First-principles data

DFT (r2SCAN) gives Mn substituting for W at the tetragonal WSi2(110)/Ti-terminated TiN(111) coincidence interface (substitutional solute on the W sublattice at 3.4 Å from the interfacial plane, 0.71 nm² per solute, 4:9 supercell matching, rotation 0.2°, in-plane strain in TiN of 1.2% and 0.4%) (remark: not checked against measurements; an idealized interface, with no sites tried inside the TiN) a segregation energy from a substitutional site in bulk WSi2 (negative if bound) of 0.02 eV. DFT (r2SCAN) gives S on the Si site at the (114)[1-10] symmetric tilt grain boundary in C11b WSi2 (segregation site: most open Si, boundary area per solute atom = 0.82 nm²) (remark: not checked against measurements) a segregation energy from a substitutional site in bulk WSi2 (negative if bound) of -1.58 eV.